{"compound": "LiMo3O8", "space_group": "C2/m", "method": "r2SCAN+U", "electron effective mass me* along the b direction [m0]": 1.1, "electron m* (∥ a) [m0]": 2.1, "me* (⊥ ab) [m0]": 16}
{"compound": "trigonal Cs₂LaGdS₄", "space_group": "P3̄m1", "method": "r2SCAN+rVV10", "largest sphere-integrated spin magnetic moment [μ_B]": 6.98}
{"compound": "SrScPt2In", "space_group": "I-4m2", "method": "r2SCAN meta-GGA", "electron occupation of the 5p subshell per indium atom": 2.4, "In 5p-band center vs. EF (occupied states) [eV]": -2.99}
{"compound": "triclinic Ca₃Al₃N₅", "space_group": "P1̄", "method": "r2SCAN meta-GGA", "bulk/shear modulus ratio": 1.90, "longitudinal elastic wave velocity (vl) [km s⁻¹]": 8.20, "transverse sound velocity [km s⁻¹]": 4.56, "average sound velocity [km s⁻¹]": 5.08, "Debye temp. [K]": 640, "minimum phonon thermal conductivity [W/m·K]": 1.7}
{"compound": "BaCo(PO4)2", "space_group": "R-3", "method": "r2SCAN+U", "largest sphere-integrated spin magnetic moment [μ_B]": 0.98}
{"compound": "tetragonal ordered SrPd₂Sb₁.₅As₀.₅", "space_group": "P4̄m2", "method": "r2SCAN meta-GGA", "average partial charge on strontium by Bader partitioning [e]": 1.44, "average partial charge on palladium by Bader partitioning [e]": -0.60, "average partial charge on antimony by Bader partitioning [e]": -0.05, "average partial charge on arsenic by Bader partitioning [e]": -0.34}
{"compound": "orthorhombic TiPd₅Pt₆", "space_group": "Immm", "method": "r2SCAN meta-GGA", "L* value": 87, "a* coordinate in CIELAB color space": 0.00, "b*": 2, "CIELAB chroma C*": 2}
{"compound": "CH5NTeZn", "space_group": "Pbca", "method": "r2SCAN+rVV10", "elastic modulus c44 [GPa]": 3.1, "elastic modulus c55 [GPa]": 10.2, "elastic modulus c66 [GPa]": 5.1}